formula, symmetry, system, method, remark, result
"Cu(111) with a lattice strain of +1.5% (400 °C, 100 Pa)", -, -, our DFT code (PBE), counted from water less hydrogen, energy of adsorbed oxygen 0.89 eV
cubic LaPt₃, Pm3̄m, -, r2SCAN+rVV10, -, density 16.31 g/cm³; E_hull (compound itself excluded from the hull) 130 meV per atom; crystal binding energy relative to isolated atoms 6.52 eV per atom; density of states at the Fermi level 0.58 per eV per atom
CH3|Si6|CH3 at −3% strain with 11×10¹² electrons per cm², -, -, "Our DFT code (LDA, charged gate)", -, energy-gap Stark shift -82 meV; gate bias 2.29 V; capacitance-equivalent thickness (CET) 1.72 nm
hexagonal B₃Na₃O₁₆Si₅, P6₃, -, r2SCAN meta-GGA, -, net magnetic moment μ 0.0 μB per atom
tetragonal CuNb₂Ti₂Zn, P4mm, -, r2SCAN meta-GGA, -, formation energy per atom -0.1 eV per atom
"Si: the Si(001) surface with 1 C, 1 O and 1 H added, structure 6879d3", -, -, our DFT code (PBEsol), -, ΔE vs. initial structure -0.42 eV
tetragonal OsY₂, I4/mcm, -, DFT (PBE), -, V/N 25 Å³/atom
tetragonal AsB₂P, I4̄2d, -, r2SCAN+rVV10, -, formation energy per atom -0.3 eV per atom
monoclinic Br₄Cl₂InTl, C2, -, r2SCAN+rVV10, -, V/N 30 Å³/atom
orthorhombic cesium hydroxide, Pnma, -, HSE06 hybrid DFT, -, calculated smallest direct gap 5.43 eV
orthorhombic Cu₄Ge₄Sc₃, Immm, -, r2SCAN meta-GGA, -, V/N 16 Å³/atom
surface of H₂N–Si(NH)–O–Si–CH₃ dimers, -, -, "VASP (PBE, initial state)", -, shift of the nitrogen 1s core level 0.27 eV; shift in 2p binding energy of the Si atom on the right 0.54 eV
tetragonal BeGa₂Te₄, I4̄, -, r2SCAN+rVV10, -, formation energy per atom -0.4 eV per atom
hexagonal B₁₀Ta₄Zr, P6̄m2, -, r2SCAN meta-GGA, -, formation energy per atom -0.8 eV per atom
CoSn2TaS8, P1, -, r2SCAN+rVV10, -, net magnetic moment μ 0.0 μB per atom
HO–Si(μ-O)Si(O)–OH dimer subjected to −1% strain, -, -, DFT (PBE), -, strain and steric energy penalty 0.29 eV per dimer; ionization energy 4.44 eV
monoclinic BiCa₂F, P2₁/c, H interstitial (Hᵢ), "the study of a defect (r2SCAN+rVV10, against HSE06's band edges)", -, ΔEf of the defect at midgap under optimal growth conditions for its formation 1.02 eV; formation energy of H_i⁺ at the VBM 0.92 eV
tetragonal dinickel boride, I4/mcm, "(101) surface, spin-restricted", r2SCAN+rVV10, -, workfunction 5.0 eV
Hg2P3Cl, C2/c, -, r2SCAN+rVV10, -, V/N 22 Å³/atom
CuAlGeSe4, I-4, "(001) surface, against: TiO2", "HSE06, with the vacuum from r2SCAN+rVV10", -, HSE06 ionisation potential (IP) 5.50 eV; electron affinity (EA) from the HSE06 hybrid functional 4.06 eV
orthorhombic CdLa₄Ni₂Sn, Pmc2₁, -, r2SCAN meta-GGA, -, V/N 28 Å³/atom
tetragonal AlKTe₂, I4/mcm, -, HSE06 hybrid DFT, -, calculated energy gap 2.4 eV
hexagonal Sn₃Ti₃V₂, P6₃/mcm, -, r2SCAN meta-GGA, -, V/N 18 Å³/atom
monoclinic MgN₄Zn₅, C2, -, r2SCAN meta-GGA, -, calculated smallest direct gap 0.57 eV